[DFT (PBEsol)] cubic antiperovskite Ca3GeO in Pm-3m, No. 221, +1.5% uniaxial strain along [001]: lowest optical phonon frequency at Γ (imaginary shown as negative) = 100.2 cm⁻¹